Task: estimate the r2SCAN result for V₂Ru₃Be (112̄0) (P3̄m1, #164).
Answer: surface energy γ 3.02 J m⁻²

Q: What does LDA give for Hf₂InN (P6₃/mmc, #194)?
A: The B0 is 168 GPa.

Task: estimate the r²SCAN+rVV10 result for strontium gallium tantalate (I4/m, #87).
Answer: calculated density 7.13 g/cc, energy above the convex hull of competing phases -52 meV/atom and atomisation energy per atom 6.36 eV per atom

Q: What does r²SCAN+rVV10 give for SnW₁₇Se₃₆ (P6̄m2, #187)?
A: The ΔHf is -0.54 eV per atom.